DFT results

Calculations on a neutral O vacancy defect in orthorhombic bismuth metasilicate in Cmc21, No. 36 (O-rich) with DFT-r2SCAN yield a defect formation energy of 3.83 eV.

Calculations on a neutral Pb vacancy defect in PbCaTe2 in R-3m, No. 166 (Pb-rich) with r²SCAN+rVV10 yield a defect formation energy of 2.19 eV.

Calculations on a neutral N vacancy defect in Ti4C3N in Pm-3m, No. 221 (N-rich) with DFT-r2SCAN yield a defect formation energy of 3.03 eV.

Calculations on a neutral O vacancy defect in potassium neodymium tungstate in C2/m, No. 12 (O-rich) with DFT-r2SCAN yield a defect formation energy of 5.20 eV.

With r²SCAN+rVV10, we obtain for a neutral Ag vacancy in Ag2HgSiTeSe3 in P1 (Ag-rich) a defect formation energy of 0.57 eV.

With r²SCAN+rVV10, we obtain for a neutral Cd vacancy defect in CdBa2As2 in Ibam, No. 72 (Cd-rich) a defect formation energy of 1.50 eV.

Calculations on a neutral O vacancy defect in perovskite VCdO3 (O-rich) with DFT-r2SCAN yield a defect formation energy of 3.52 eV.

With DFT-r2SCAN, we obtain for a neutral O vacancy defect in Nb4Bi5AgO18 in Cm, No. 8 (O-rich) a defect formation energy of 4.30 eV.

Calculations on a neutral Se vacancy in pyrite-type MgSe2 in Pa-3 (Se-rich) with DFT-HSE06 yield a defect formation energy of 1.28 eV.

Calculations on a neutral Cu vacancy defect in SnCu2Se2S in Cmc21, No. 36 (Cu-rich) with DFT-r2SCAN yield a defect formation energy of 0.44 eV.

Calculations on a neutral O vacancy defect in Pd3SrO6 in Cmmm, No. 65 (O-rich) with DFT-r2SCAN yield a defect formation energy of 2.33 eV.

With r²SCAN+rVV10, we obtain for a neutral Ag vacancy defect in PbAgSbTe3 in P3m1, No. 156 (Ag-rich) a defect formation energy of 0.13 eV.

Calculations on a neutral Se vacancy defect in MnCu4Se4 in I-42m, No. 121 (Se-rich) with r²SCAN+rVV10 yield a defect formation energy of 2.35 eV.

With DFT-r2SCAN, we obtain for a neutral O vacancy defect in aluminium tantalate in C2/m, No. 12 (O-rich) a defect formation energy of 6.43 eV.

With DFT-r2SCAN, we obtain for a neutral C vacancy defect in ordered Hf0.5Zr0.5C in P4/mmm, No. 123 (C-rich) a defect formation energy of 1.24 eV.

With DFT-r2SCAN, we obtain for a neutral O vacancy in YBi12O20 in I23 (O-rich) a defect formation energy of -0.45 eV.

With DFT-r2SCAN, we obtain for a neutral Cu vacancy in Cu2CdGeSeS3 in Cm (Cu-rich) a defect formation energy of 0.53 eV.

Calculations on a neutral S vacancy defect in t-sodium thioantimonate (S-rich) with r²SCAN+rVV10 yield a defect formation energy of 0.80 eV.

Calculations on a neutral Cd vacancy defect in ordered Hg0.8Cd0.2Se in I-4m2, No. 119 (Cd-rich) with r²SCAN+rVV10 yield a defect formation energy of 2.94 eV.

Calculations on a neutral C vacancy defect in CoPrC2 in Cc, No. 9 (C-rich) with DFT-r2SCAN yield a defect formation energy of 1.74 eV.

With r²SCANh, we obtain for a neutral N vacancy defect in cation-ordered wurtzite WZn3N4 (N-rich) a defect formation energy of 3.40 eV.

With DFT-HSE06, we obtain for a neutral O vacancy in Tm2Sn2O7 in Fd-3m (O-rich) a defect formation energy of 3.71 eV.

With DFT-r2SCAN, we obtain for a neutral Br vacancy in Cd2AsBr in I-42d (Br-rich) a defect formation energy of 2.56 eV.

With DFT-r2SCAN, we obtain for a neutral O vacancy defect in Mn3LiO6 in Cm, No. 8 (O-rich) a defect formation energy of 2.78 eV.

With DFT-r2SCAN, we obtain for a neutral N vacancy defect in Ga3Ca7N2 in Cmmm, No. 65 (N-rich) a defect formation energy of 2.60 eV.

Calculations on a neutral Se vacancy defect in BiIn2Se in I41/amd, No. 141 (Se-rich) with r²SCAN+rVV10 yield a defect formation energy of 1.91 eV.

Calculations on a neutral Te vacancy defect in HgTl2SiTe4 in I-42m, No. 121 (Te-rich) with DFT-r2SCAN yield a defect formation energy of 1.62 eV.

With DFT-r2SCAN, we obtain for a neutral Sc vacancy defect in In3Pd2Sc3 in P-62m, No. 189 (Sc-rich) a defect formation energy of 2.62 eV.

Calculations on a neutral Cd vacancy in MgCdSe2 in P-4m2 (Cd-rich) with r²SCAN+rVV10 yield a defect formation energy of 4.19 eV.

With DFT-r2SCAN, we obtain for a neutral O vacancy defect in ordered In0.5Al0.5O in R-3m, No. 166 (O-rich) a defect formation energy of 5.19 eV.

With DFT-r2SCAN, we obtain for a neutral O vacancy defect in IrNiSr2O6 in I4/m, No. 87 (O-rich) a defect formation energy of 2.96 eV.

With DFT-r2SCAN, we obtain for a neutral Cd vacancy defect in Rh2PtCdO6 in Cmmm, No. 65 (Cd-rich) a defect formation energy of 3.00 eV.